Computed values

DD-PBE0 on HSE06 geometries predicts that Si-site Tc in β-trisilicon tetranitride (P63/m) (charge +1, spin 1, about Cs symmetry, nucleus: Tc with 4 N at 1.83 to 1.92 Å, part of the defect and with the most spin) (remark: transition-metal guests' couplings missed their lab check; the orbital term is left out, and may be large) has an A_iso(⁹⁹Tc) of -286 MHz and a ⁹⁹Tc dipolar hyperfine constant b (A∥ = a + 2b) of 37.6 MHz.

LC-ωPBE-D3(BJ)/SMD//B3LYP-D4 predicts that acid hydrolysis of the Si–N bond in the SiBN cluster model SiF3-NHBH2 by aqueous H3O⁺ (with 3 extra explicit water molecules and 1 M etchant, via an associative route) (remark: this method missed its lab check; probably too high, as the hydronium must stay beside the bond) has a G(INT3, adduct) − G(separated reactants) at 25 °C of 40.6 kJ/mol, a Gibbs energy ΔG of the fourth TS (silicon–nitrogen bond cleavage and hydrogen transfer) relative to the separate reactants at 25 °C of 81.1 kJ/mol and a Gibbs free energy of the product complex relative to the separated reactants at 25 °C of 5.9 kJ/mol.

rev-vdW-DF2 gives the band of the Ga-C stretch of CH3 bonded to Ga (one mode per cell) at the reacting site after the step O-GaMe2* + H2O → O-GaMe(OH)* + CH4 (earlier: GaMe3 binds at O-H and loses Me as CH4) on amorphous InGaZnO4 with 6.9 OH/nm² (computational cell 1.2 nm² in area) (remark: such values missed their lab check in r2SCAN+rVV10; one small patch, and a learned potential made the glass; the product may have lower forms) a harmonic normal-mode frequency of 574 cm-1.

DFT (r2SCAN) gives Al solute at the CSL-matched Ir(111)‖Ti(0001) interface (interfacial solute density of one atom per 1.02 nm², 16:13 surface cells in coincidence at 13.9°, titanium layer strained by 2.7% and 2.7%) (remark: this method missed its lab check; an idealized interface, with no sites tried inside the Ti; the interface's composition is only metastable; a lower structure may exist; the conductor would break within itself first) a Rice-Wang ΔW_sep per solute, solute retained on the cleaved Ir surface (< 0 embrittling) of -0.49 eV and a change in the Griffith work of interfacial separation due to the solute (solute on the Ir fracture surface) of -0.08 J/m2.

harmonic transition-state theory on r2SCAN+rVV10//rev-vdW-DF2 gives the reaction CH3CH(CH3)OH* → CH3C(CH3)OH* + H* on Ir(111) precovered with 7.8 CO per nm² (1.03 nm² cell) (remark: the same calculation in rev-vdW-DF2 missed its lab check on clean surfaces' barriers; the barrier may be too high, as the path starts above the reactants' lowest state; the layer rearranges into a higher form than its reference, and a lower one may exist; the barrier may be too low, as DFT didn't follow the whole path; any barrier to entering the layer is left out; may be too fast, as any rise to the separated fragments isn't counted) a log10 of the reactive sticking probability at 300 °C, assuming no blocking by the layer of -3.4.

r2SCAN+rVV10 gives the etch step (*NH)SiF2(CH3) + HF(g) + H2O(g) → *NH2 + H2O(g) + SiF3(CH3)(g) (HF breaking the last Si-N back bond, with H2O as the proton's relay) on α-cristobalite SiO2(101) with 4.9 single silanols per nm² (1.63 nm² cell) (remark: not checked against measurements) a co-adsorption energy of the two reactant molecules (negative if bound) of -1.42 eV, a relative energy of the separated products (separated reactants = 0) of -0.53 eV, a reaction energy from separated reactants to separated products at the most favorable site found of -0.64 eV, an E(adsorbed products) − E(separated reactants) of -1.39 eV and an E_des (both gaseous products together) of 0.86 eV.

r2SCAN with half a core hole gives an O atom (neighbours In at 2.12 Å (which has 5 O), In at 2.19 Å (4 O), In at 2.33 Å (5 O), Zn at 2.37 Å (4 O); 2.43 Å from the defect) at an O vacancy (charge +2; the missing O was bonded to 3 In; nearest metals In at 2.3 Å, In at 2.5 Å, In at 2.8 Å, In at 3.2 Å and In at 3.2 Å) in indium zinc oxide (amorphous, 5 In per 1 Zn) (remark: such values missed their lab check; a learned potential made the glass) a ΔE_onset (O K-edge XAS, relative to the same atom without the defect) of 0.15 eV and an O K-edge XAS centroid shift vs. the same atom in the defect-free structure of -0.48 eV.

RPBE//r2SCAN+rVV10 predicts that the reaction In(OH)2* + F* → In vacancy + InF(OH)2(g) at a top In atom (originally bonded to 3 O and 3 F) on fluorinated (111)-oriented slab of bixbyite In2O3 with 3.4 × 10¹⁴ fluorine atoms per cm² (periodic surface cell, 1.78 nm² in area) (remark: not checked against measurements) has an etch product desorption energy of 3.90 eV.

r2SCAN+rVV10 on rescaled r2SCAN geometries gives the V_Al–He complex in OsAl (Pm-3m) (He with 7 Al and 7 Os neighbors, one Os leaving its site to form the antisite Os_Al) (remark: not checked against measurements; the lone vacancy reconstructs, with one Os atom moved from its own site to a site of Al) a binding energy of interstitial helium to the vacancy excluding ZPE (positive for attraction) of 3.30 eV and a zero-point-corrected vacancy binding energy E_bind of interstitial He (ZPE from r2SCAN, positive when binding is favorable) of 3.30 eV.

r2SCAN+rVV10 predicts that initially bare NiSi(010), in the setting Pnma, whose b is the shortest axis, after adsorbing 7.1 S per nm² (1.13 nm² cell) (remark: a rebuilt layer, which a real surface needn't reach; the starting surface has a lower form) has a mean QTAIM charge of added S bound to 1 Ni and 2 Si of -1.10 e, a mean S–Ni distance for added S bonded to 1 Ni and 2 Si of 2.291 angstrom and an avg. S–Si bond length, added S coordinated by 1 Ni and 2 Si atoms of 2.266 angstrom.

r2SCAN with half a core hole gives an O atom (neighbours Ga at 1.81 Å (which has 4 O), Zn at 1.89 Å (4 O), Zn at 1.98 Å (5 O)) in amorphous mixed oxide of indium, gallium and zinc in the atomic proportions 1:4:1 (sample 5, generated by quenching, no defect introduced, smeared by 1 eV, energy axis anchored to the peak position measured for ZnO) (remark: such values missed their lab check; a learned potential made the glass) an O K-edge onset energy (σ = 0.25 Mb) of 532.43 eV, an absorption-weighted mean photon energy ⟨E⟩ at the O K edge from 528 to 548 eV of 539.00 eV, a 1st peak energy in O K-XANES (of 4 peaks) of 535.6 eV, an energy of the 2nd of 4 maxima in the oxygen K-edge X-ray absorption spectrum of 538.9 eV, an energy of the 3rd of 4 absorption maxima at the oxygen K edge of 541.8 eV and an O K-edge NEXAFS peak position (4th of 4) of 544.8 eV.

HSE06 on r2SCAN geometries gives an excess Ni atom in non-crystalline GeSe (q = +1, cell-to-cell mean) (remark: not checked against measurements; a learned potential made the glass; charge or spin leaves the guest in some cells) an activation barrier for moving 10 Å from the ground-state site of 0.99 eV.